Simulation summary

[r²SCAN] W2GaC in Cm: mean atomic volume = 13.1 Å³ per atom
[HISS+SOC] Si3Ge3N8 in R-3m, on the lattice of Zr3Si3N8 (remark: without LO-TO splitting): maximum zone-center phonon frequency (no LO-TO splitting) = 767 cm^-1